Computed values

ordered Hf0.875Zr0.125O2 in No. 1 / r2SCAN / D_calc: 9.90 g/cc / energy above the lowest-energy combination of other phases: 20 meV atom⁻¹ / energy of cohesion: 7.76 eV atom⁻¹
Li4C4Bi in No. 156 / r2SCAN / D_calc: 3.70 g/cc / energy of cohesion: 4.57 eV atom⁻¹ / electronic density of states at the Fermi level N(E_F): 0.15 per eV per atom
Lu3Ca2N4 in No. 12 / r2SCAN / D_calc: 7.66 g/cc / energy above the lowest-energy combination of other phases: 83 meV atom⁻¹ / energy of cohesion: 5.60 eV atom⁻¹
Cu3VO4 in C2, no spin / r2SCAN+U / D_calc: 5.42 g/cc
Ni2Tl2O7 in No. 5 / r2SCAN+U / D_calc: 6.44 g/cc / energy above the lowest-energy combination of other phases: 177 meV atom⁻¹
Ti4O7 in P1 / r2SCAN+U / D_calc: 4.26 g/cc / energy above the lowest-energy combination of other phases: 4 meV atom⁻¹ [lab value: Ti4O7 (room-temperature triclinic, P-1): density 4.32 g/cm³ (298 K, X-ray density)]
NaSnS2 in R-3m / r2SCAN+rVV10 / D_calc: 3.95 g/cc / energy above the lowest-energy combination of other phases: 88 meV atom⁻¹ / energy of cohesion: 3.52 eV atom⁻¹ / electronic density of states at the Fermi level N(E_F): 0.55 per eV per atom
MgNiRhAl5 in P31m / r2SCAN / D_calc: 4.45 g/cc / energy above the lowest-energy combination of other phases: 51 meV atom⁻¹ / energy of cohesion: 4.23 eV atom⁻¹ / electronic density of states at the Fermi level N(E_F): 0.19 per eV per atom
Ga4Pt in No. 229 / revTPSS / D_calc: 8.12 g/cc / electronic density of states at the Fermi level N(E_F): 0.53 per eV per atom
ThSiH2 in No. 156 / r2SCAN / D_calc: 7.32 g/cc / energy above the lowest-energy combination of other phases: 238 meV atom⁻¹ / energy of cohesion: 4.16 eV atom⁻¹ / electronic density of states at the Fermi level N(E_F): 0.18 per eV per atom
cristobalite-type GeO2 in No. 92 / r2SCAN / D_calc: 3.94 g/cc / energy above the lowest-energy combination of other phases: 72 meV atom⁻¹ / energy of cohesion: 4.93 eV atom⁻¹ [lab value: GeO2 (phase not stated): cohesive energy 4.928 eV per atom (atomization energy per formula unit); GeO2 (rutile structure, P42/mnm): density 6.279 g/cm³ (298 K)]
Co4CuO5 in No. 2 / r2SCAN+U+rVV10 / D_calc: 6.59 g/cc / energy above the lowest-energy combination of other phases: 41 meV atom⁻¹
W3RuP4 in Pm / r2SCAN / D_calc: 11.25 g/cc / energy above the lowest-energy combination of other phases: 83 meV atom⁻¹ / energy of cohesion: 5.86 eV atom⁻¹ / electronic density of states at the Fermi level N(E_F): 0.45 per eV per atom
CrAuAg2S4 in No. 55 / r2SCAN / D_calc: 6.19 g/cc / energy above the lowest-energy combination of other phases: 25 meV atom⁻¹ / energy of cohesion: 3.47 eV atom⁻¹
BeO in No. 62 / r2SCAN+rVV10 / D_calc: 2.95 g/cc / energy above the lowest-energy combination of other phases: 54 meV atom⁻¹ / energy of cohesion: 6.34 eV atom⁻¹ [lab value: BeO (P63mc): density 3 g/cm³ (fiber), cohesive energy 280.55 kcal/mol (single crystal, atomization enthalpy at 298.15 K)]
bixbyite Al2O3 in No. 206 / r2SCAN / D_calc: 3.86 g/cc / energy above the lowest-energy combination of other phases: 40 meV atom⁻¹ / energy of cohesion: 6.41 eV atom⁻¹ [lab value: Al2O3 (phase not stated): cohesive energy 6.389 eV per atom (atomization enthalpy at 298 K, thermochemical cycle); Al2O3 (α (corundum), R-3c): density 3.96 g/cm³ (ceramic, 99.9% pure)]
Ti2SnO6 in Pbcn / r2SCAN / D_calc: 5.33 g/cc / energy above the lowest-energy combination of other phases: 19 meV atom⁻¹ / energy of cohesion: 6.12 eV atom⁻¹
AlHg2AgTe4 in No. 7 / r2SCAN+rVV10 / D_calc: 6.71 g/cc / energy above the lowest-energy combination of other phases: 6 meV atom⁻¹ / energy of cohesion: 2.58 eV atom⁻¹
Cu2CdGeTe3S in Cm / r2SCAN+rVV10 / D_calc: 5.85 g/cc / energy above the lowest-energy combination of other phases: 34 meV atom⁻¹ / energy of cohesion: 3.29 eV atom⁻¹
Fe2GdLaO6 in No. 6 / r2SCAN / D_calc: 6.74 g/cc / energy of cohesion: 6.07 eV atom⁻¹
Al2GaCa3KGe3O14 in No. 1 / r2SCAN+rVV10 / D_calc: 3.74 g/cc / energy above the lowest-energy combination of other phases: 64 meV atom⁻¹ / energy of cohesion: 5.58 eV atom⁻¹
FeF4 in No. 43 / r2SCAN+U / D_calc: 3.64 g/cc / energy above the lowest-energy combination of other phases: 38 meV atom⁻¹
CaHfB2O6 in No. 148 / r2SCAN / D_calc: 4.97 g/cc / energy above the lowest-energy combination of other phases: -2 meV atom⁻¹ / energy of cohesion: 6.98 eV atom⁻¹
AlTlFeH6 in No. 12 / r2SCAN+rVV10 / D_calc: 4.58 g/cc / energy above the lowest-energy combination of other phases: 87 meV atom⁻¹ / energy of cohesion: 2.76 eV atom⁻¹
La6OsTe2 in P-62m / r2SCAN+rVV10 / D_calc: 7.75 g/cc / energy above the lowest-energy combination of other phases: 25 meV atom⁻¹ / energy of cohesion: 5.17 eV atom⁻¹ / electronic density of states at the Fermi level N(E_F): 0.72 per eV per atom
IrSi3As3 in No. 1 / r2SCAN / D_calc: 6.38 g/cc / energy of cohesion: 4.48 eV atom⁻¹
ordered Cd0.25Zn0.75Se in No. 4 / r2SCAN+rVV10 / D_calc: 5.45 g/cc / energy above the lowest-energy combination of other phases: 8 meV atom⁻¹ / energy of cohesion: 2.94 eV atom⁻¹
AlY3Te6 in No. 141 / r2SCAN / D_calc: 5.00 g/cc / energy of cohesion: 4.31 eV atom⁻¹
monoclinic WO3 in No. 14 / r2SCAN+U / D_calc: 7.21 g/cc / energy above the lowest-energy combination of other phases: -57 meV atom⁻¹ [lab value: density 7.16 g/cm³ (crystalline, approximate)]
In11Li4Sb in No. 139 / r2SCAN+rVV10 / D_calc: 6.40 g/cc / energy above the lowest-energy combination of other phases: 49 meV atom⁻¹ / energy of cohesion: 2.59 eV atom⁻¹ / electronic density of states at the Fermi level N(E_F): 0.35 per eV per atom
Ca2SrLi2Ge2Te4Se2 in No. 166 / r2SCAN+rVV10 / D_calc: 4.71 g/cc / energy above the lowest-energy combination of other phases: 84 meV atom⁻¹ / energy of cohesion: 3.79 eV atom⁻¹
InCo2Ta2Sb in No. 115 / r2SCAN+rVV10 / D_calc: 11.60 g/cc / energy above the lowest-energy combination of other phases: 14 meV atom⁻¹ / energy of cohesion: 5.56 eV atom⁻¹